Calculated properties

Formula; Case; Functional; Remark; E^f at EF of the metal electrode, vs. H2 and O2 molecules [eV]
H on O's site in a stack of monoclinic ZrO2(010) between TiN(001) electrodes with 5.5 more O per nm²; 2.0 Å from the electrode's outer plane at interface 1, at a site bonded to 1 Ti + 2 Zr, 9.2×10¹³ per cm²; HSE06; "one site in one model; the defect moves or rebonds away from this site; includes another atom's leaving its site; includes a wider rearrangement of the stack; not checked against measurements"; 1.29